Formula, Case, Method, Mean in-plane Young's modulus of the sheet [N/m]
GeS, 2D form, PBE, 18.09
InGaSe2, sheet, SevenNet-l3i5 (machine-learned potential), 39.85